DFT results

Q: What does HSE06 on r2SCAN geometries give for a Zn atom (bonded to 4 O; to 5 O without the defect; 2.38 Å from the defect) at an O vacancy holding one H (charge -1; as H on metal; the missing O was bonded to 3 In and 1 Zn; nearest metals Zn at 1.5 Å, Zn at 1.7 Å, Zn at 1.8 Å, Zn at 2.4 Å and Zn at 3.2 Å) in a-InGaZnO4 (remark: such values missed their lab check; a learned potential made the glass; metals trap two of the electrons, and in HSE06 such forms are almost never as stable as charge +1; includes a lasting rearrangement of the glass)?
A: The ⁶⁷Zn C_Q is 27.2 MHz.